Compound	Functional	Remark	Result
crystalline zirconium deposited on amorphous alumina	r²SCAN	a learned potential made the glass; this method failed its lab check	EWF 3.602 eV
scandium diboride/InGaP2(001) contact	r²SCAN	-	energy per unit interface area 0.51 J/m^2